According to RPBE ΔSCF on r²SCAN+rVV10 geometries, a surface Ru atom (bonded to 9 Ru, and to Ga of the adsorbate; level with the adsorbate-free surface's top heavy atom; one of 3 alike) beside reacted GaMe3 (split into CH3Ga (on Ru) and 2 × CH3 (on Ru)) on pristine Ru(0001) (adsorbed at a surface density of 0.99 × 10¹⁴ per cm²) (remark: its lab check passed, but had no case like this; other products may be lower) has a Ru 3d5/2 binding energy (referenced to the Fermi level, calibrated to one measured line) of 279.61 eV and a Ru 3d5/2 relative binding energy (substrate line set to zero) of -0.38 eV.

At the RPBE ΔSCF on r²SCAN+rVV10 geometries level, a surface Ru atom (bonded to H, 6 Al and 4 Ru; 0.1 Å above the adsorbate-free surface's top heavy atom) beside reacted EtSH (split into C2H5S (on Ru) and H (on Ru)) on clean RuAl(110) surface (adsorbed at a surface density of 1.00 × 10¹⁴ per cm²) (remark: its lab check passed, but had no case like this; its calibration, in a metal, may not carry over; other products may be lower) shows a Ru 3d5/2 binding energy (referenced to the Fermi level, calibrated to one measured line) of 278.65 eV.